First-principles data

[r2SCAN meta-GGA] Zr-Sn compound Zr5Sn3 (P6_3/mcm): mean atomic volume = 22.8 Å^3/atom
[r2SCAN+rVV10] rubidium radium arsenide (Rb4RaAs2) (P2_1/m): density ρ = 4.23 g/cc, energy relative to the most stable decomposition products = -9 meV atom⁻¹, cohesive energy = 2.22 eV/atom
[HSE06 hybrid DFT] Cl2CsKO8 (R-3m): computed minimum direct energy gap = 7.76 eV, density ρ = 2.82 g/cc, energy relative to the most stable decomposition products = 59 meV atom⁻¹
[HSE06+D3] iridium sesquiselenide (Ir2Se3) (Pbcn), without spin polarization: computed energy gap = 1.10 eV
[GGA-PBE] lithium barium arsenide (Li2BaAs2) (I4/mmm): mean atomic volume = 22.2 Å^3/atom
[r2SCAN meta-GGA] lithium titanium oxide (Li5Ti3O8) (F222): net magnetization = 0.00 Bohr magnetons per atom
[r2SCAN+U] zinc iron oxide (ZnFe5O8) (Pmma): net magnetization = 1.14 Bohr magnetons per atom [expt.: Zn0.5Fe2.5O4 (alloy, spinel, Fd-3m): saturation moment per atom = 0.829 μB]
[r2SCAN+rVV10] sodium magnesium zinc antimonide (NaMg2Zn2Sb3) (R-3m): net magnetization = 0.00 Bohr magnetons per atom
[r2SCAN meta-GGA] dithallium oxide (Tl2O) (R-3m): ΔEf = -0.67 eV/atom [expt.: formation enthalpy = -43.18 kcal/mol (298 K)]
[r2SCAN meta-GGA] rubidium gadolinium telluride (RbGdTe4) (P4/nbm): shear modulus G = 17 GPa, Young's modulus = 42 GPa
[r2SCAN meta-GGA] niobium(IV) bromide (NbBr4) (C2/m): ΔEf = -1.07 eV/atom
[r2SCAN+rVV10] thallium lanthanum selenide (TlLaSe4) (P4/nbm): mean atomic volume = 28.3 Å^3/atom
[r2SCAN meta-GGA] yttrium iron cobalt boride (YFeCo3B) (P6/mmm): computed energy gap = 0.00 eV
[HSE06 hybrid DFT] silver(II) chloride (AgCl2) (P2/c): computed energy gap = 1.28 eV
[HSE06 hybrid DFT] lutetium zinc oxide (Lu2ZnO4) (Fd-3m): ΔEf = -2.93 eV/atom
[an optimally tuned hybrid (PBE-based)] Ge2LiNa3O6 (C2/m): optimally tuned short-range exact-exchange fraction = 27.9 %, second central moment of the Wannier function used in the tuning procedure = 2.36 Å²
[r2SCAN meta-GGA] manganese indium aluminum sulfide (MnInAlS4) (I-4): ΔEf = -1.04 eV/atom
[HSE06 hybrid DFT] CsTl4F5 (I-4): computed energy gap = 3.51 eV
[GGA-PBE] rubidium thorium fluoride (Rb2ThF6) (P-62m): net magnetization = 0.00 Bohr magnetons per atom
[HSE06 hybrid DFT] rubidium zinc phosphide (RbZnP) (P6_3/mmc): computed minimum direct energy gap = 1.41 eV, density ρ = 3.79 g/cc, energy relative to the most stable decomposition products = -79 meV atom⁻¹
[r2SCAN+rVV10] lanthanum copper oxysulfide (LaCuOS) (P4/nmm): ΔEf = -2.30 eV/atom
[GGA-PBEsol] CaLu2O4 (Cmcm): ΔEf = -3.41 eV/atom
[HSE06 with spin-orbit coupling] vacancy-ordered double perovskite cesium palladium(IV) bromide: HSE06 band-gap energy (SOC included) = 1.64 eV, VB-edge spin splitting Δv from HSE06 = 0.000 meV, VBM Rashba splitting coefficient calculated with HSE06 = 0.00 eV Å, HSE06 spin splitting at the conduction band minimum = 0.000 meV, HSE06 Rashba coefficient αR at the CBM = 0.00 eV Å, valley splitting at the valence band maximum (HSE06) = 0.000 meV [expt.: band gap = 1.6 eV]
[GGA-PBE] Ce-Tl compound Ce3Tl (Pm-3m): max. atomic moment = 0.99 μB, magnetization = 0.36 T, abs(P(EF)) = 46 %, energetic preference for ferromagnetism over the lowest-lying alternative ordering = 19 meV per magnetic atom